Computed values

HfNbMn3Ge4 [Fmm2]
functional: PBEsol
ΔHf: -0.36 eV per atom

In3Al3P4As2 [P3m1]
functional: PET-OMat-S (machine-learned potential)
ΔHf: -0.36 eV per atom

Mo5Cu2 [C2/m]
functional: PBEsol
ΔHf: 0.31 eV per atom

Na2Cu2CaBi2 [R-3m]
functional: PET-MAD-S 1.6 (machine-learned potential)
ΔHf: -0.37 eV per atom

AgTlTe2 [I-42d]
functional: AM05
remark: doubtful: it includes the strain energy of another functional's geometry
ΔHf: -0.05 eV per atom
experimental value: AgTlTe2 (phase not stated): formation enthalpy = -71.5 kJ/mol, or -0.185 eV/atom (298 K, EMF)

CuGe2P3 [Imm2]
functional: r2SCAN
ΔHf: -0.14 eV per atom

Nb4B2GeSe [P-6m2]
functional: MACE-MPA-0 (machine-learned potential)
ΔHf: -0.61 eV per atom

Sb3AsSe3 [R-3m]
functional: r²SCAN+D3(BJ)
ΔHf: -0.19 eV per atom

ordered Ta0.5Nb0.5W0.5Mo0.5 [P4_222]
functional: PET-OMat-S (machine-learned potential)
ΔHf: -0.09 eV per atom

CaCo2Sn7 [I4/mmm]
functional: PBEsol
ΔHf: -0.24 eV per atom

SnSe [I4/mmm]
functional: RPA@r²SCAN
remark: doubtful: it includes the strain energy of another functional's geometry
ΔHf: -0.39 eV per atom
experimental value: SnSe (Pnma): formation enthalpy = -88.7 kJ/mol (298.15 K)

Hf4TiPt3 [Cmmm]
functional: GAM
ΔHf: -0.54 eV per atom